Computed values

With rev-vdW-DF2, we obtain for monoclinic BaBi2O4 [C2/m] an average nearest-neighbor distance around Bi (CN = 4) of 2.223 Å.